First-principles data

We ran r2SCAN+rVV10 on C<sub>22</sub>H<sub>10</sub>Cl<sub>4</sub>N<sub>2</sub> (P-1, No. 2) (at 1 GPa) (remark: doubtful) and found that its harmonic average of the effective mass of holes over crystal directions is 1.953 m₀. When a two-dimensional crystal of OSn is calculated with HSE (remark: doubtful: this k-mesh is coarse for a metal), the EA is 2.09 eV. When 36H-SiC (P3m1) (+3% uniaxial strain along [0001]) is calculated with r2SCAN+D4, the elastic strain energy is 15.79 meV atom⁻¹ and the tension-positive uniaxial stress is 16.10 GPa. We ran PET-OMat-S (machine-learned potential) on Cu<sub>2</sub>HfSe<sub>3</sub> (C2/m, No. 12) and found that its softest optical mode frequency at q = 0 (negative if unstable) is 29.81 cm⁻¹.